| compound | space group | system | method | remark | result | measured |
|---|---|---|---|---|---|---|
| PtCaH4 | #71 | (110) surface plane, 12.0-Å-thick slab | GGA-PBEsol | - | ionization energy 5.4 eV | - |
| Ga6Se5S | #8 | two-dimensional crystal, number of layers: 1 | HSE06+D3(BJ) | doubtful: it includes the strain energy of another functional's geometry | enthalpy of formation -0.6 eV/atom | - |
| ordered Cd0.25Zn0.25Hg0.5S0.25Te0.75 | #38 | - | GGA-PBEsol | - | G_VRH 16.17 GPa; Hill Young's modulus EH 43.58 GPa; max. Γ phonon freq. (computed cell) 232.0 cm-1; mixing enthalpy with respect to Amm2 CdHg3STe3 and Amm2 CdZn3STe3 2.893 meV per atom; polycrystalline Poisson's ratio ν (Hill average) 0.347; polycrystalline P-wave velocity 3.190 km s⁻¹ | - |
| Cu10Ni3Co | #5 | - | HISS | - | magnetic moment per atom 0.1 μ_B/atom | - |
| Zr4NbC4 | I4/m | (001) surface, 4.7 Å film | r²SCAN | - | surface energy γ 1.8 J m⁻² | - |
| HgTe | F-43m | Rh substituting for Hg, 1 in 16 | r²SCAN | - | a-axis lattice constant 6.531 Å; average nearest-neighbor distance at the 4-coordinate dopant site 2.563 Å; relative variation of the volume per atom -1.997 % | - |
| CoAl2S4 | I41/amd | - | DFT-LDA | not the ground state | highest spin magnetic moment among all atomic sites 2.303 Bohr magnetons | - |
| AlMo2N | #194 | - | r²SCAN | - | density of states within about 0.4 eV of the Fermi energy 0.614 states/eV per atom | - |
| AlZn2AgS4 | #121 | gallium on the zinc site (Ga_Zn), 1 out of 8 | r²SCAN+rVV10 | - | substitution energy 1.7 eV | - |
| Si7C4Ge3 | R3 | neutral Si vacancy (next to 3 C), 42-atom cell | RS-DDH | - | calculated largest energy gap near the Fermi level 0.719 eV; calculated HOMO-LUMO energy gap ΔEHL 0.719 eV | - |
| TaFePd14 | P4/mmm | In substituting for Pd (site 4 of 5), 1 in 28 | r²SCAN+rVV10 | doubtful: it includes the strain energy of another functional's geometry | substitution energy -0.7 eV | - |
| Nb5Si3 | I4/mcm | - | r²SCAN+SOC | - | density of states within about 0.4 eV of the Fermi energy 0.394 states/eV per atom | - |
| Hf2SnSe6 | C2/m | sheet, 1 layer | optB86b-vdW | doubtful: it includes the strain energy of another functional's geometry | enthalpy of formation -0.9 eV/atom | - |
| BiSc4Sb2 | #122 | - | DFT-LDA | - | density of states within about 0.4 eV of the Fermi energy 0.981 states/eV per atom | - |
| NiCo3Mn4 | #139 | (100) surface plane, 8.0-Å-thick slab | r²SCAN+rVV10 | - | E_vac − EF 4.5 eV | - |
| Ba2GeO2Te2 | #11 | neutral vacancy on the germanium sublattice (V_Ge), relative to the pure elements, supercell of 28 atoms | GGA-PBEsol | - | formation energy 4.0 eV | - |
| Li2UN2 | P-3m1 | (11-20) surface, 5.2 Å film | GGA-PBEsol | - | E_vac − EF 3.0 eV | - |
| TiZr2O6 | #136 | (100) surface plane, 7.1-Å-thick slab | PET-MAD-S 1.6+D3(BJ) (machine-learned potential) | - | surface energy γ 1.5 J m⁻² | - |
| ZrTi4 | I4/m | (001) surface, 8.3 Å film | EAM (force field) | - | surface energy γ 1.4 J m⁻² | - |
| TaMoIr2 | P4/mmm | - | DFT-LDA | - | density of states within about 0.4 eV of the Fermi energy 0.780 states/eV per atom | - |
| MoFr2OCl5 | #107 | (100) surface plane, 14.5-Å-thick slab | GGA-PBEsol | - | calculated energy band gap 0.5 eV | - |
| ZnAgCr4Te5Se3 | #8 | - | HISS | - | calculated energy band gap 0.0 eV | - |
| Li2S | P63/mmc | - | GGA-PBEsol | - | enthalpy of formation -1.2 eV/atom | Li2S (Fm-3m): formation enthalpy = -441.4 kJ/mol, or -1.525 eV/atom (298.15 K) |
| Zr2N | #141 | (001) surface plane, 11.9-Å-thick slab | GGA-PBEsol | - | density of states within about 0.2 eV of the Fermi energy 0.537 states/eV per atom | - |